Simulation summary

| Formula | System | Functional | Remark | net charge on the attacked As by Bader partitioning [e] | net Bader charge on the departing As [e] | Atoms-in-molecules (AIM) net charge of the molecule's fluorine [e] | net Bader charge on the transferring H [e] |
|---|---|---|---|---|---|---|---|
| non-crystalline As₂Se₃ | reaction As-As + HF → As-F + H-As of one molecule with one As-As bond, at one 2.52 Å bond picked as typical, with the attacked As bonded to 2 Se and 1 As, and the leaving As to 2 Se and 1 As at angles of 93° and 106° to the bond, at the transition state | r2SCAN+rVV10 | a learned potential made the glass; the highest of 3 saddles; a higher saddle may lie on the way | 0.56 | 0.39 | -0.74 | 0.13 |